r²SCAN run on CeIrAl [Pnma, orthorhombic] finished: formation energy = -0.93 eV per atom
r2SCAN+rVV10 run on Y3BiSb2 [Immm, orthorhombic] finished: formation energy = -1.31 eV per atom